Calculated properties

- Hg1 In1 Lu1 (space group No. 189), (10-12) face: r2SCAN meta-GGA surface energy 0.97 J/m2
- PrNHCl (space group Pnma), (100) surface: r2SCAN+rVV10 surface energy 0.55 J/m2
- B1 Pt8 Y2 (space group No. 38), (011) face: r2SCAN meta-GGA surface energy 1.61 J/m2
- Al2 Te3 (space group No. 9), (10-1) face: r2SCAN+rVV10 surface energy 0.50 J/m2
- In5Se8 (space group F-43m), (110) surface: r2SCAN meta-GGA surface energy 0.18 J/m2
- Sc2Fe3Al (space group R-3m), (21-31) surface: r2SCAN meta-GGA surface energy 1.96 J/m2
- Au1 Cd1 K1 Se2 (space group No. 67), (010) face: r2SCAN+rVV10 surface energy 0.31 J/m2
- Ga2TiO5 (space group Cmcm), (023) surface: r2SCAN meta-GGA surface energy 0.98 J/m2
- Pb1 Pt1 (space group No. 194), (10-10) face: r2SCAN meta-GGA surface energy 0.73 J/m2
- Ag2SnTe2Se (space group Cmc21), (100) surface: r2SCAN meta-GGA surface energy 0.14 J/m2
- Bi2 Mn1 Se4 (space group No. 12), (201) face: r2SCAN meta-GGA surface energy 0.35 J/m2
- Bi2 Li2 Sr1 (space group No. 129), (001) face: r2SCAN+rVV10 surface energy 0.54 J/m2
- As2 Er1 Ni4 (space group No. 136), (110) face, spin-unpolarized: r2SCAN meta-GGA surface energy 1.55 J/m2
- Cd1 Cu2 O4 (space group No. 88), (101) face: r2SCAN meta-GGA (remark: may be polar) surface energy 1.53 J/m2
- Al1 Bi1 Cl4 Se1 (space group No. 82), (114) face: r2SCAN+rVV10 (remark: perhaps lowered by a distortion) surface energy 0.21 J/m2
- Hf2 N4 Zr1 (space group No. 62), (301) face: r2SCAN meta-GGA (remark: may be polar) surface energy 1.90 J/m2
- Ba1 O3 Zn2 (space group No. 71), (110) face: r2SCAN meta-GGA surface energy 0.89 J/m2
- Ni1 O4 Ta1 (space group No. 13), (11-1) face: r2SCAN meta-GGA surface energy 1.30 J/m2
- Ba3 Sn2 (space group No. 96), (103) face: r2SCAN+rVV10 surface energy 0.65 J/m2
- Sr2Pb3O8 (space group C2/m), (31-1) surface: r2SCAN meta-GGA surface energy 0.71 J/m2
- Ba1 Mg1 O5 Y2 (space group No. 71), (013) face: r2SCAN meta-GGA surface energy 1.09 J/m2
- C1 Ta1 V1 (space group No. 156), (01-12) face: r2SCAN+rVV10 surface energy 3.24 J/m2
- Fe3 Ni2 (space group No. 123), (100) face: r2SCAN meta-GGA surface energy 2.56 J/m2
- Au2 Ca5 (space group No. 15), (11-1) face: r2SCAN+rVV10 surface energy 0.72 J/m2
- Fe2Pd (space group Fd-3m), (210) surface: r2SCAN meta-GGA surface energy 2.08 J/m2
- YZr3Ir2 (space group Pmc21), (021) surface: r2SCAN meta-GGA surface energy 1.70 J/m2
- Cd2 O1 Zr3 (space group No. 213), (111) face: r2SCAN+rVV10 surface energy 1.77 J/m2
- CdRh2S4 (space group Fd-3m), (111) surface: r2SCAN meta-GGA surface energy 1.06 J/m2
- ThMnCo4 (space group P-6m2), (10-10) surface: r2SCAN meta-GGA surface energy 1.83 J/m2
- O4 Rb2 W1 (space group No. 62), (001) face: r2SCAN meta-GGA (remark: perhaps lowered by a distortion) surface energy 0.27 J/m2
- Cu1 In1 S1 Te1 (space group No. 9), (110) face: r2SCAN meta-GGA surface energy 0.39 J/m2
- Bi3 Sb1 Se6 (space group No. 11), (10-1) face: r2SCAN+rVV10 surface energy 0.32 J/m2